{"formula": "Sc5HfZn6", "sg": "Cmmm", "xc": "DFT-r2SCAN", "enthalpy of formation [eV per atom]": -0.37}
{"formula": "SrRhCuGe2", "sg": "I-4m2", "xc": "DFT-r2SCAN", "enthalpy of formation [eV per atom]": -0.54}